Simulation summary

hybrid DFT (HSE06) run on TaVO5 (Pnma, No. 62) finished: theoretical Eg = 3.5 eV
HSEsol run on K5CuO2Se (P4/mmm) finished: theoretical Eg = 2.6 eV
r2SCANh run on Mg13BeSn13SiP28 (P1) finished: theoretical Eg = 2.4 eV
an optimally tuned hybrid with spin-orbit coupling run on GeSe2 (P42/nmc, No. 137) finished: theoretical Eg = 1.4 eV [experiment: GeSe2 (amorphous): optical gap = 2.24 eV (298 K, approximate)]